Computed values

At the DFT (r2SCAN) level, rhombohedral Na4Ti3NiO8 in R-3m shows a net magnetization of 0.25 Bohr magnetons per atom.

According to MS2, tetragonal CsMn2P2 in I4/mmm has a net magnetization of 0.80 Bohr magnetons per atom.

At the DFT (r2SCAN) level, orthorhombic Zn2NbVO7 in Ima2 shows a net magnetization of 0.00 Bohr magnetons per atom.

At the mBJ level, tetragonal Ca2NiWO6 in I4/m (using the Sr2NiWO6 cell parameters) shows a net magnetization of 0.20 Bohr magnetons per atom.

At the r²SCAN+rVV10 level, trigonal Fe6Al2SnSi3 in P3m1 shows a net magnetization of 0.83 Bohr magnetons per atom.

At the DFT-PBEsol level, rhombohedral Fe2Co2Ni in R3m (using the Fe2Co2Pt cell parameters) shows a net magnetization of 1.86 Bohr magnetons per atom.

According to DFT-PBE, tetragonal Mn2IrPd in P4/mmm has a net magnetization of 0.00 Bohr magnetons per atom.

According to DFT-PBE, YZrFe2Co2 in Imm2 has a net magnetization of 0.81 Bohr magnetons per atom.

At the DFT-PBEsol level, MnFeGe4 in I422 shows a net magnetization of 0.41 Bohr magnetons per atom.

According to DFT (LDA), tetragonal Cu4GaTaO8 in I-4m2 (remark: doubtful: the run may have ended in a false, metastable or unconverged electronic or spin state) has a net magnetization of 0.00 Bohr magnetons per atom.

According to DFT (LDA), MnPt2Ni9 in P-3m1 has a net magnetization of 0.69 Bohr magnetons per atom.

According to DFT (r2SCAN), Ruddlesden–Popper Sr2FeO3F (ε_biax = +0.5% in the (001) plane) has a net magnetization of 0.68 Bohr magnetons per atom.